| Compound | Symmetry | Case | Functional | Remark | Photon energy at α = 1 × 10⁴ cm⁻¹ [eV] |
|---|---|---|---|---|---|
| lithium zirconium nitride (Li2ZrN2) | #164 | gap: HSE06, wavelength: 589, thickness: 500 | r²SCAN with independent particles and HSE06's gap, where absorption reaches 1 per μm | by direct transitions alone, 0.77 eV above the indirect gap | 3.54 |